* Ag2CdSnSTe3 (Cm): HISS calculated energy gap between occupied and unoccupied states 1.017 eV
* Mg6Pd2Zn (P-3m1), (11-20) surface, 9.2 Å film: HSE06 E_vac − EF 3.89 eV
* MgZn2N2 (P-3m1), (10-11) surface, 7.7 Å film: r2SCAN calculated energy band gap 0.73 eV
* rhombohedral tetraaluminium tricarbide, Cl substituting for C (ClC) (6-fold site), 1 out of 21: PBEsol+D3(BJ) calculated max. energy gap near EF 0.800 eV, calculated energy gap between occupied and unoccupied states 0.000 eV; vs experimental value: undoped Al4C3 (R-3m): band gap 3.0 eV (approximate value)